Computed values

With MACE-MPA-0 (machine-learned potential), we obtain for NiCo$_{2}$HfO$_{6}$ (space group R3, No. 146) (+1.6% biaxial strain in the (0001) plane) an elastic strain energy of 4.367 meV atom⁻¹ and a mean in-plane stress σ$_{∥}$ (positive = tensile) of 4.142 GPa.

Calculations on TiNbCu$_{4}$Al$_{2}$ (space group P4/mmm, No. 123) (+2% biaxial strain in the (001) plane, other dimensions held) with DFT-PBEsol (remark: doubtful) yield an elastic strain energy of 9.446 meV atom⁻¹.

Calculations on Zr4VMo5Ir2 (space group Amm2) (+2.4% shear strain between [100] and [001]) with MACE-MPA-0 (machine-learned potential) yield an elastic strain energy of 1.828 meV atom⁻¹ and a tangential stress of 1.380 GPa.

With DFT-PBEsol, we obtain for CaZnO$_{2}$ (space group Pmmn, No. 59) (+2.4% biaxial strain in the (001) plane) an elastic strain energy of 10.65 meV atom⁻¹ and a mean in-plane stress σ$_{∥}$ (positive = tensile) of 6.250 GPa.

With PET-MAD-S 1.6 (machine-learned potential), we obtain for Ca$_{3}$Ag$_{2}$Ga (space group P4/mmm, No. 123) (+2% biaxial strain in the (100) plane) an elastic strain energy of 3.659 meV atom⁻¹ and a mean in-plane stress σ$_{∥}$ (positive = tensile) of 1.239 GPa.

Calculations on MgPbSn2Se4 (space group P2/m) (+5.4% shear strain between [100] and [010]) with MACE-MPA-0 (machine-learned potential) yield an elastic strain energy of 5.042 meV atom⁻¹ and a tangential stress of 1.111 GPa.

Calculations on AgFe$_{2}$SbTe$_{4}$ (space group Aem2, No. 39) (+2.4% biaxial strain in the (001) plane) with SevenNet-0 (machine-learned potential) yield an elastic strain energy of 1.616 meV atom⁻¹ and a mean in-plane stress σ$_{∥}$ (positive = tensile) of 0.438 GPa.

With Stillinger-Weber (force field), we obtain for Cd$_{2}$Hg$_{2}$Zn$_{4}$SeS$_{7}$ (space group Pm, No. 6) (+3% shear strain between [010] and [001]) an elastic strain energy of 1.588 meV atom⁻¹ and a tangential stress of 0.753 GPa.

With MACE-MPA-0 (machine-learned potential), we obtain for Ba$_{3}$Ga$_{4}$Ge$_{2}$ (space group C2/m, No. 12) (+0.75% biaxial strain in the (001) plane) an elastic strain energy of 0.790 meV atom⁻¹ and a mean in-plane stress σ$_{∥}$ (positive = tensile) of 0.587 GPa.

Calculations on C10H10O2S2 (space group C2/c) (+1.5% biaxial strain in the (010) plane, other dimensions held) with r2SCAN+D3(BJ) yield an elastic strain energy of 0.493 meV atom⁻¹ and a mean in-plane stress σ$_{∥}$ (positive = tensile) of 0.485 GPa.

With CHGNet 0.3.0+D3(BJ) (machine-learned potential), we obtain for Sc2In2Al3N7 (space group Cm) (-2.4% uniaxial strain along [010]) an elastic strain energy of 2.893 meV atom⁻¹ and a uniaxial stress (tension positive) of -4.593 GPa.

With PET-OMat-S+D3(BJ) (machine-learned potential), we obtain for NbSeSH (space group R3m, No. 160) (-3% uniaxial strain along [11-20]) an elastic strain energy of 9.467 meV atom⁻¹ and a uniaxial stress (tension positive) of -6.693 GPa.